Calculated properties

Calculations on the (100) surface plane of orthorhombic CaMgCu in Pbcm (film 5.7 angstroms in thickness) with vdW-DF2 (remark: doubtful: it includes the strain energy of another functional's geometry) yield a surface energy of 0.81 J/m².
Calculations on the point defect Hf_Zr (site 2 of 2) in rhombohedral Zr3V2C5 in R-3m (1 out of 12) with r2SCAN+SOC (remark: doubtful: the cells may differ in a second way, such as a distortion that only some of them made, so their differences needn't come from the stated change) yield a density of states within about 0.4 eV of the Fermi level of 0.275 states/eV per atom.
Calculations on Se substituting for O in Ni2SiO4 in Fd-3m (1 in 16) with r2SCANh yield a calculated widest gap near the Fermi level of 2.152 eV, a calculated gap between filled and empty levels of 2.152 eV, a net spin moment of the cell of 16 μB and a largest spin moment on one atom of 1.746 μB.
With HSE12s, we obtain for a (110) surface slab of Ta3Ag2 (ca. 7 Å thick, outermost silver exchanged for gold) a work function of 4.76 eV.
Calculations on the (110) surface plane of CsCl-type LaAg in Pm-3m (film 8.0 angstroms in thickness) with r2SCAN+SOC yield a work function of 2.96 eV.
Calculations on tetragonal Ba3Sr4 in I4/mmm with r2SCAN+D4 yield a formation energy of 0.01 eV per atom.
Calculations on the neutral point defect Va_B in cubic Zr4BN3 in Pm-3m (32-atom supercell, elemental reference states) with PET-OMat-S (machine-learned potential) yield a formation energy of 0.80 eV.
With DFT (PBEsol), we obtain for the point defect Rh_Zn (site 2 of 3) in 6H-zinc monosulfide in P63mc (1 out of 18) a substitution energy of 2.83 eV.